DFT results

vdW-DF-cx predicts that NaBrCl<sub>2</sub> (space group R-3m) has a volume per atom of 26.0 Å^3/atom.